Calculated properties

Crystal & Symmetry & System & Method & Remark & Distance from the Ce atom to its nearest neighbour, O (charge 0) [Å] & Displacement of the Ce atom from the lattice site (charge 0) [Å] \\
\hline
alpha-Ga2O3 & R-3c & Ce on Ga's site & r2SCAN & this charge state isn't settled & 2.15 & 0.38 \\